Calculated properties

At the r2SCAN level, the (11-21)[1-100] symmetric tilt grain boundary in hcp Os shows a shortest Os-Os distance of 2.58 Å.